Calculated properties

calcium thiocyanate [No. 15], at a temperature of 300 K | DFT (r2SCAN) | four phonon percent of heat carrying phonons scattering: 15 | tunnelling percent of conductivity: 17
Zr<sub>3</sub>AlN(010) [Cmcm]/Sr<sub>2</sub>Nb<sub>2</sub>O<sub>7</sub>(010) [Cmc2<sub>1</sub>] contact | r2SCAN+rVV10 with HSE06 band edges (remark: this method failed a lab check: a barrier's change between two metals on one substrate) | electron barrier: 0.01 eV
Hf<sub>4</sub>N<sub>4</sub>V [No. 87] | DFT (r2SCAN) | shear modulus: 118 GPa | Young's modulus: 298 GPa | universal anisotropy index: 0.19
tellurium tetrafluoride [No. 19] | r2SCAN+rVV10 | vibrational free energy (298 K): 8 meV/atom
niobium dioxide [No. 5] | DFT (r2SCAN) | daylight through a 10 nm film: 68 %
a-Bi<sub>2</sub>O<sub>3</sub>–SiO<sub>2</sub>–Nb<sub>2</sub>O<sub>5</sub> (59.5 mol% Bi<sub>2</sub>O<sub>3</sub>, 27.6 mol% SiO<sub>2</sub>, 12.9 mol% Nb<sub>2</sub>O<sub>5</sub>) | DFT (r2SCAN) (remark: a learned potential made the glass) | static dielectric constant: 26.616
Cr<sub>3</sub>Se<sub>8</sub>Sn<sub>2</sub> [No. 12] | DFT (r2SCAN) | rms displacement along one axis at 0 K (Cr): 0.044 Å | rms displacement along one axis at 0 K (Sn): 0.040 Å | rms displacement along one axis at 0 K (Se): 0.043 Å
Cu2BeSiTe4 [I-42m] | GW (G0W0@r2SCAN) | theoretical least direct gap: 1.18 eV | theoretical band gap with spin-orbit coupling: 0.80 eV | theoretical least direct gap with spin-orbit coupling: 1.00 eV
Ba<sub>2</sub>Cr<sub>2</sub>LaO<sub>8</sub>Ta [No. 123] | r2SCAN with spin–orbit coupling | orbital moments (spins along a, Cr): -0.013 μB
CaCo<sub>2</sub>In<sub>5</sub> [No. 71] | DFT (r2SCAN) | mean Bader basin volume (Ca): 16.5 Å³ | mean Bader basin volume (Co): 18.4 Å³ | mean Bader basin volume (In): 24.6 Å³
monoclinic zirconium dioxide, N<sub>O</sub>-Sr<sub>Zr</sub> associate | DFT (r2SCAN) | binding energy (positive if they attract) (N_O(+4) + Sr_Zr(-1) → N_O–Sr_Zr(+3)): 2.60 eV | binding energy (positive if they attract) (N_O(+4) + Sr_Zr(-2) → N_O–Sr_Zr(+2)): 2.42 eV | binding energy (positive if they attract) (N_O(+1) + Sr_Zr(-2) → N_O–Sr_Zr(-1)): 1.01 eV | binding energy (positive if they attract) (N_O(-1) + Sr_Zr(-2) → N_O–Sr_Zr(-3)): -0.67 eV
ScPdPtAg [Pmmm] | DFT (r2SCAN) | field gradient Vzz (Pt): -18.7 ×10²¹ V/m² | field gradient's asymmetry (Pt): 0.53
AlFe<sub>2</sub>Zn [No. 65] | r2SCAN with spin–orbit coupling | magnetic anisotropy constant: 0.25 MJ/m³ | magnetic anisotropy energy: 0.039 meV per magnetic atom
double perovskite calcium magnesium tungstate, Li<sub>Mg</sub> | r2SCAN with HSE06 band edges | transition level above valence band (+3/0): 1.05 eV
1:2 ordered perovskite barium magnesium tantalate, Va<sub>Mg</sub> | hybrid DFT (HSE06) (remark: further charges may be stable) | transition level above valence band (+2/-2): 0.94 eV | transition level below conduction band (+2/-2): 3.92 eV
Sc<sub>0.8</sub>Al<sub>0.2</sub>O<sub>1.5</sub> gate dielectric on Ge | DFT (r2SCAN) (remark: a learned potential made the glass; this method failed its lab check) | insulator density: 3.555 g/cm³ | insulator's optical permittivity: 3.908